formula	space group	case	theory	remark	result
beta-K2SO4-type barium orthosilicate	-	substitutional aluminum on the silicon site	r²SCAN with HSE06 band edges	further charges may be stable	free-to-bound emission linewidth at 300 K (electron capture in charge state 0) 0.57 eV
alpha-quartz GeO2	P3121	Mg on Ge's site	HSE06	shallow levels aren't counted	lowest charge at which the defect is stable -2 e
Cu2BeSiS4	I-42m	substitutional aluminum on the silicon site	r²SCAN with HSE06 band edges	-	unpaired electron count at charge 0 1; unpaired electron count at charge -1 0.00
Sr3MnN3	P63/m	neutral strontium vacancy, under strontium-rich conditions	r2SCAN	-	energy of formation 2.31 eV
Y2CrS4(100)	Pca21	top layer S, then 2 S	r2SCAN	-	sphere-integrated magnetic moment of the topmost chromium atoms 3.26 μ_B
Ga2AlSb3	I-4m2	Sb on Ga's site	r²SCAN+rVV10 with HSE06 band edges	-	(+2/+1) thermodynamic transition level above the valence band edge 0.33 eV; (+2/+1) thermodynamic transition level below the conduction band edge 0.85 eV; (+1/0) thermodynamic transition level above the valence band edge 0.76 eV; (+1/0) thermodynamic transition level below the conduction band edge 0.42 eV; (0/-1) thermodynamic transition level above the valence band edge 1.17 eV; (0/-1) thermodynamic transition level below the conduction band edge 0.01 eV
stannite Ag2CdSnS4	-	substitutional aluminum on the tin site	r²SCAN+rVV10 with HSE06 band edges	-	(0/-1) thermodynamic transition level above the valence band edge 0.09 eV; (0/-1) thermodynamic transition level below the conduction band edge 1.22 eV
HfNiPtCu(101)	I-4m2	top layer half a plane of Ni, then Hf	r2SCAN	-	WF 3.95 eV